{"compound": "α-cristobalite SiO2(101) surface with 4.9 single silanol groups per nm²", "system": "C atom (in a molecule with no bond to the surface; bonded to 3 H and C) of intact adsorbed BuOH, coverage = 0.61/nm2", "method": "PBEsol ΔSCF on r²SCAN+rVV10 geometries", "remark": "not checked against measurements", "core-level C 1s binding-energy shift (relative to C bonded to 3 H and C in gaseous BuOH) [eV]": -0.19}
{"compound": "Mo(110) with one threefold-site O atom per two top-layer Mo atoms (2×1 periodicity)", "system": "C atom (bonded to 3 H and C; one of 4 alike) of intact adsorbed SiH3(NiPr2), coverage = 0.89/nm2", "method": "PBEsol ΔSCF on r²SCAN+rVV10 geometries", "remark": "not checked against measurements; at best metastable, as a reacted form is lower; the hole is probably overscreened in this small cell", "C 1s core-electron binding energy shift (ΔCEBE) from C attached to 3 H and another C in an isolated SiH3(NiPr2) molecule, with the adsorbate-free slab's work function added [eV]": -0.70}
{"compound": "aminated m-HfO2(001) surface with bridging NH2 and bridging OH coverages of 3.8 and 3.8 nm⁻², respectively", "system": "C atom (bonded to 3 H and C) of intact adsorbed EtSH, coverage = 0.95/nm2", "method": "r²SCAN ΔSCF on r²SCAN+rVV10 geometries", "remark": "not checked against measurements; the surface is metastable, as it has a lower form", "C 1s XPS chemical shift from C bound to 3 H and one C in gas-phase CH3CH2SH [eV]": -0.68, "initial-state part of the C 1s shift (relative to C bonded to 3 H and C in gaseous EtSH) [eV]": 0.47, "final-state (screening) part of the C 1s shift (relative to C bonded to 3 H and C in gaseous EtSH) [eV]": -1.15}
{"compound": "Ru(0001), with a quarter layer of O in hcp hollows (2×2)", "system": "C atom (bonded to 2 H and 2 C; one of 2 alike) of intact adsorbed BuOH, coverage 0.99 per nm²", "method": "PBEsol ΔSCF on r²SCAN+rVV10 geometries", "remark": "not checked against measurements; the hole is probably overscreened in this small cell", "core-level C 1s binding-energy shift (relative to C bonded to 2 H and 2 C in gaseous BuOH, 1.52 and 1.52 Å from its heavy neighbours, after adding the adsorbate-free surface's work function) [eV]": -0.60}
{"compound": "hydroxylated α-Al2O3(0001), with 15.3 bridging OH per nm²", "system": "C atom (in C4H12NSi; bonded to 3 H and C; one of 2 alike) of the adsorbed product of the step O-H* + SiH2(NEt2)2 → O-SiH2(NEt2)* + HNEt2, coverage 0.73 per nm²", "method": "r²SCAN ΔSCF on r²SCAN+rVV10 geometries", "remark": "not checked against measurements; the product may have lower forms", "core-level C 1s binding-energy shift (relative to C bonded to 3 H and C in gaseous SiH2(NEt2)2) [eV]": -0.82, "initial-state part of the C 1s shift (relative to C bonded to 3 H and C in gaseous SiH2(NEt2)2) [eV]": -0.13, "final-state (screening) part of the C 1s shift (relative to C bonded to 3 H and C in gaseous SiH2(NEt2)2) [eV]": -0.69}